Computed values

Formula  Symmetry  System  Functional  Remark  Result  measured
SbGa3P2As2  Cm  -  DFT-LDA  -  DOS within ~0.2 eV of E_F 0.074 states/eV per atom  -
chromium ruthenium iron phosphide (CrRuFe2P4)  Pm  -  DFT-LDA  -  DOS within ~0.2 eV of E_F 0.590 states/eV per atom; spin polarisation in the vicinity of the Fermi level -38.90 %; maximum spin magnetic moment on a single atom 0.762 μ_B  -
Sc3Pd2Hg  P4/mmm  -  vdW-DF-cx  -  DOS within ~0.2 eV of E_F 0.757 states/eV per atom  -
intermetallic Mg2Fe3In  R-3m  -  DFT-LDA  -  DOS within ~0.2 eV of E_F 0.985 states/eV per atom; spin polarisation in the vicinity of the Fermi level -32.01 %; Voigt–Reuss–Hill shear modulus 50.48 GPa; E_Hill 130.3 GPa; elastic tensor component C11 166.0 GPa; elastic tensor component C12 81.24 GPa  -
intermetallic ZrPdCuTl  F-43m  -  LAK  -  DOS within ~0.2 eV of E_F 0.348 states/eV per atom; mean Fermi velocity ⟨v_F⟩ 5.205 10⁵ m/s  -
rhombohedral Bi  R-3m  +0.75% uniaxial strain along [11-20]  PBEsol+D3(BJ)  doubtful: the k-mesh, or the interpolation on it, may be too coarse  DOS within ~0.2 eV of E_F 0.109 states/eV per atom  -
barium strontium iron oxide (BaSr2FeO5)  Immm  non-spin-polarized  WC  -  DOS within ~0.2 eV of E_F 0.750 states/eV per atom  -
lanthanum tin oxide (LaSnO)  P4/nmm  -  PBEsol+SOC  -  DOS within ~0.2 eV of E_F 0.236 states/eV per atom  -
manganese boride (Mn3B4)  Immm  -2.4% (100) biaxial strain, out-of-plane dimension fixed  r2SCAN-L  -  DOS within ~0.2 eV of E_F 0.536 states/eV per atom; spin polarisation in the vicinity of the Fermi level 15.98 %; maximum spin magnetic moment on a single atom 1.864 μ_B  unstrained Mn3B4 (Immm): ordered moment = 0.44 μB (powder, for Mn, Mn at 4(g) site, neutron diffraction)
intermetallic Sc6CoNi  Pmmm  +1.2% strain applied along the [010] axis  GGA-PBEsol  -  DOS within ~0.2 eV of E_F 1.468 states/eV per atom; spin polarisation in the vicinity of the Fermi level 0.86 %; maximum spin magnetic moment on a single atom 0.169 μ_B; strain energy per atom 0.675 meV/atom; applied uniaxial stress (σ > 0 for tension) 1.024 GPa  -
magnesium lanthanum cobalt carbide (MgLa2CoC)  P4/mmm  P = 2 GPa  GGA-PBEsol  -  DOS within ~0.2 eV of E_F 0.708 states/eV per atom  -
titanium vanadium nickel silicide (TiV2NiSi2)  R-3m  -  TM  -  DOS within ~0.2 eV of E_F 1.001 states/eV per atom  -
MnAu2Ag6  P-1  +1% uniaxial strain along [100]  v2-sregTM  -  DOS within ~0.2 eV of E_F 0.334 states/eV per atom; spin polarisation in the vicinity of the Fermi level -17.84 %; maximum spin magnetic moment on a single atom 4.036 μ_B  -
Ta4C3P  R-3m  -  TM  -  DOS within ~0.2 eV of E_F 0.377 states/eV per atom  -
MgAu5P  P4/mmm  -  WC  -  DOS within ~0.2 eV of E_F 0.333 states/eV per atom  -
calcium iridium arsenide (Ca2Ir3As4)  P4mm  lattice parameters set to Ca2Co3As4 values  BLYP  -  DOS within ~0.2 eV of E_F 0.380 states/eV per atom  -
gadolinium nickel aluminum germanide (GdNiAl4Ge2)  R-3m  -  GGA-PBEsol  -  DOS within ~0.2 eV of E_F 0.219 states/eV per atom; spin polarisation in the vicinity of the Fermi level 7.84 %; maximum spin magnetic moment on a single atom 6.777 μ_B  -
strontium manganese tantalum oxide (Sr2MnTaO6)  Fm-3m  -  LDA+U  -  DOS within ~0.2 eV of E_F 0.145 states/eV per atom; spin polarisation in the vicinity of the Fermi level 100 %; maximum spin magnetic moment on a single atom 3.807 μ_B  -
intermetallic TaRhAl5  P4/mmm  lattice parameters set to ZrRhAl5 values  SOGGA  -  DOS within ~0.2 eV of E_F 0.486 states/eV per atom; Voigt–Reuss–Hill shear modulus 60.93 GPa; E_Hill 155.4 GPa; elastic tensor component C11 199.8 GPa; elastic tensor component C12 60.82 GPa; elastic tensor component C13 79.34 GPa  -
intermetallic BaAu3Ni2  P6/mmm  -  r2SCAN meta-GGA  doubtful: the cells may be in different spin or electronic states, so their differences needn't come from the stated change  DOS within ~0.2 eV of E_F 0.569 states/eV per atom  -
ordered W1.5Mo1.5Pt  P-4m2  +1.2% (001) biaxial strain  GGA-PBEsol  -  DOS within ~0.2 eV of E_F 0.817 states/eV per atom; strain energy per atom 4.167 meV/atom; avg. in-plane stress (+ = tension) 3.752 GPa  -
intermetallic Y3Ir2AgIn3  P-62m  P = 2 GPa  revTPSS  -  DOS within ~0.2 eV of E_F 0.617 states/eV per atom  -
intermetallic FeCo  Pnma  lattice parameters set to TiCo values  optB88-vdW  -  DOS within ~0.2 eV of E_F 0.908 states/eV per atom; spin polarisation in the vicinity of the Fermi level -60.69 %; maximum spin magnetic moment on a single atom 2.753 μ_B  unstrained Fe0.5Co0.5 (alloy): ordered moment = 2.9 μB (for Fe, neutron diffraction)
ordered Ta0.75Nb0.25Ru  I4/mmm  [110] axis strained by +1.6%, remaining dimensions unchanged  r2SCAN meta-GGA  -  DOS within ~0.2 eV of E_F 0.798 states/eV per atom; strain energy per atom 5.296 meV/atom; applied uniaxial stress (σ > 0 for tension) 6.807 GPa  -
Sn4As3P  Pm-3m  -  r2SCAN+SOC  doubtful  DOS within ~0.2 eV of E_F 0.258 states/eV per atom  -
intermetallic Tl8Al  I4/mmm  lattice parameters set to In8Al values  r2SCAN meta-GGA  -  DOS within ~0.2 eV of E_F 0.406 states/eV per atom  -
intermetallic Mn6NiBi2  P-62m  -3% (10-10) biaxial strain  optB88-vdW  -  DOS within ~0.2 eV of E_F 0.527 states/eV per atom; maximum spin magnetic moment on a single atom 3.845 μ_B  -
ordered Sr0.2Ca0.8Ag  P4/mmm  -0.5% (001) biaxial strain  optB88-vdW  -  DOS within ~0.2 eV of E_F 0.707 states/eV per atom  -
Hf2SnO  Fdd2  at 2 GPa  GGA-PBEsol  -  DOS within ~0.2 eV of E_F 0.275 states/eV per atom  -
intermetallic IrAgCu2Al4  P3m1  -  MN12-L  -  DOS within ~0.2 eV of E_F 0.223 states/eV per atom  -
intermetallic Ca4PdCuZn2  P-6m2  -  HSE06+D3(BJ)  -  DOS within ~0.2 eV of E_F 0.531 states/eV per atom  -
IrNi3Ge2Si2  Amm2  -  r2SCAN meta-GGA  -  DOS within ~0.2 eV of E_F 0.176 states/eV per atom  -